Calculations on ordered Mo₀.₅W₀.₅S₃ (space group C2/m) with r²SCAN (remark: doubtful: the cell and its end members may not have kept one structure) yield an alloy formation enthalpy from the Imma parent compounds MoS₃ and WS₃ of -1.266 meV/atom.